Simulation summary

Calculations on an O atom (bonded to 2 In and 2 Zn at 1.99 to 2.18 Å) in amorphous InGaZnO4 of low density (4.75 g/cm³) (defect-free, quenched sample 7) with LAK on r2SCAN geometries (remark: such values missed their lab check; a learned potential made the glass) yield a ¹⁷O quadrupole coupling constant (C_Q) of 2.56 MHz.